DFT results

* Pd2Si (space group #189), Ni diffusion by exchange with a vacancy, Pd-substitutional, in a pair with V_Pd, rich limits at Δμi = 0 or zero vacancy formation energy, whichever is reached first, without other compounds: PBEsol on r2SCAN geometries (remark: the same calculation in r2SCAN missed its lab check; diffusion in real samples may be far faster) Q with thermal equilibrium vacancies (Pd-rich limit) 3.03 eV, Q with thermal equilibrium vacancies (Si-rich limit) 1.89 eV
* V2N (space group #162), Sb diffusion by exchange with a vacancy, at a V lattice site with a paired V vacancy, rich limits bounded by the pure elements or by spontaneously forming vacancies, no competing compounds included: PBEsol on r2SCAN geometries (remark: the same calculation in r2SCAN missed its lab check; diffusion in real samples may be far faster) Q with thermal equilibrium vacancies (V-rich limit) 5.14 eV, Q with thermal equilibrium vacancies (N-rich limit) 3.45 eV
* Os (space group #194), In diffusion by exchange with a vacancy, substitutional on the Os site, paired with V_Os: RPBE on r2SCAN geometries (remark: the same calculation in r2SCAN missed its lab check on differences between solutes) intrinsic diffusion activation energy (equilibrium vacancies) 5.42 eV, Ea for diffusion at constant cv 2.34 eV
* Mo3Si (space group #223), Sn diffusion by exchange with a vacancy, Mo-substitutional, in a pair with V_Mo, rich limits at Δμi = 0 or zero vacancy formation energy, whichever is reached first, without other compounds: r2SCAN meta-GGA (remark: this method missed its lab check; an upper bound; diffusion in real samples may be far faster) Q with thermal equilibrium vacancies (Mo-rich limit) 4.14 eV, Q with thermal equilibrium vacancies (Si-rich limit) 3.70 eV
* Ti2CN (space group #141), Au diffusion by exchange with a vacancy, ordered alloy, substitutional on the Ti site, paired with a Ti vacancy: RPBE on r2SCAN geometries (remark: the same calculation in r2SCAN missed its lab check; diffusion in real samples may be far faster) activation energy for diffusion including the vacancy formation energy relative to bulk titanium 7.34 eV
* Hf (space group #194), Y diffusion by exchange with a vacancy, substitutional on the Hf site, paired with V_Hf: RPBE on r2SCAN geometries (remark: the same calculation in r2SCAN missed its lab check on differences between solutes) intrinsic diffusion activation energy (equilibrium vacancies) 3.06 eV, Ea for diffusion at constant cv 0.82 eV
* HfC (space group #225), Pt diffusion by exchange with a vacancy, C-substitutional, in a pair with V_C, rich limits at Δμi = 0 or zero vacancy formation energy, whichever is reached first, without other compounds: r2SCAN meta-GGA (remark: this method missed its lab check; diffusion in real samples may be far faster) Q with thermal equilibrium vacancies (Hf-rich limit) 3.88 eV, Q with thermal equilibrium vacancies (C-rich limit) 5.32 eV
* TiSi2 (space group #63), Zr diffusion by exchange with a vacancy, Ti-site substitution plus Ti vacancy, a < c < b cell convention, element-rich limits at the elemental phases or spontaneous vacancy onset, ignoring other compounds: r2SCAN meta-GGA (remark: this method missed its lab check; an upper bound; diffusion in real samples may be far faster) Q with thermal equilibrium vacancies (Ti-rich limit) 8.17 eV, Q with thermal equilibrium vacancies (Si-rich limit) 6.76 eV
* RuSi (space group Pm-3m), Y migration by the vacancy mechanism, on Ru's site, paired with a vacancy of Ru, rich limits set by the pure elements or spontaneous vacancies, ignoring other compounds: RPBE on r2SCAN geometries (remark: the same calculation in r2SCAN missed its lab check; may not be converged with the cell's size; an upper bound; diffusion in real samples may be far faster) Q with thermal equilibrium vacancies (Ru-rich limit) 3.60 eV, Q with thermal equilibrium vacancies (Si-rich limit) 3.13 eV
* Ti3SiC2 (space group #194), Ge diffusion by exchange with a vacancy, substitutional on the Si site, paired with V_Si: RPBE on r2SCAN geometries (remark: the same calculation in r2SCAN missed its lab check; diffusion in real samples may be far faster) activation energy for diffusion including the vacancy formation energy relative to bulk silicon 2.64 eV
* AlOs (space group #221), Si diffusion by exchange with a vacancy, Al-substitutional, in a pair with V_Al, rich limits at Δμi = 0 or zero vacancy formation energy, whichever is reached first, without other compounds: r2SCAN meta-GGA (remark: this method missed its lab check; an upper bound; diffusion in real samples may be far faster) Q with thermal equilibrium vacancies (Os-rich limit) 6.11 eV, Q with thermal equilibrium vacancies (Al-rich limit) 6.99 eV
* Ti5Si3 (space group P63/mcm), Nb migration by the vacancy mechanism, on Ti's site, paired with a vacancy of Ti, rich limits set by the pure elements or spontaneous vacancies, ignoring other compounds: PBEsol on r2SCAN geometries (remark: the same calculation in r2SCAN missed its lab check; diffusion in real samples may be far faster) Q with thermal equilibrium vacancies (Ti-rich limit) 6.05 eV, Q with thermal equilibrium vacancies (Si-rich limit) 4.71 eV